Simulation summary

## monoclinic KOsOBr4 (space group C2/m), 2D sheet, 1L nanosheet
vdW-DF-cx results
remark: doubtful
magnetization M: 0.00 μB per atom

## cubic FeW3 (space group Fm-3m), (110) surface, 8.7 Å thick layer
r2SCAN+rVV10 results
remark: doubtful: it includes the strain energy of another functional's geometry
surface energy γ: 3.50 J/m2

## ScPtPd2 (space group P4/mmm), neutral Pt-on-Pd antisite, 32-atom cell
BEEF-vdW results
D(E) averaged from about 0.4 eV below to about 0.4 eV above EF: 0.686 states/eV per atom

## cubic Au4GeSb3 (space group Pm-3m), In-on-Au substitution (next to 6 Sb), substituted fraction x = 1/16
AM05 results
remark: doubtful: it includes the strain energy of another functional's geometry
substitutional energy: 0.17 eV

## YInGaN3 (space group P21), (100) surface, 10.6 Å film
HSEsol results
calculated minimum direct band gap: 2.536 eV

## tetragonal La2GeMoO8 (space group I-4), In-on-Ge substitution, substituted fraction x = 1/5
r2SCAN+rVV10 results
substitutional energy: 2.99 eV

## RhNi2Al3 (space group P4/mmm), Li substituting for Ni, 1 in 8
optB88-vdW results
remark: doubtful: it includes the strain energy of another functional's geometry
substitutional energy: 0.85 eV

## rhombohedral BiInNi2O6 (space group R3), neutral missing O atom (next to 2 Ni), 40 atoms/cell
hybrid DFT (HSE06) results
D(E) averaged from about 0.4 eV below to about 0.4 eV above EF: 0.026 states/eV per atom
spin polarization near the Fermi level: 37.65 %
total spin moment per cell: 10 μ_B
maximum spin magnetic moment on a single atom: 1.651 μ_B

## AlB2-type NbB2, neutral interstitial H, 24 atoms/cell
optB88-vdW results
D(E) averaged from about 0.4 eV below to about 0.4 eV above EF: 0.331 states/eV per atom

## monoclinic BaSr3Hf2Se8 (space group Pm)
DFT (r2SCAN) results
electron effective mass m*: 0.63 m₀

## tetragonal Ga4As3Sb (space group I-42m), neutral Ga antisite on the As site (site 1 of 2), 40 atoms per supercell, pure elements as reference
optB88-vdW results
remark: doubtful: it includes the strain energy of another functional's geometry
formation energy: 1.68 eV

## orthorhombic Ba2SrPd (space group Immm)
hybrid DFT (HSE06) results
D(E) averaged from about 0.4 eV below to about 0.4 eV above EF: 0.642 states/eV per atom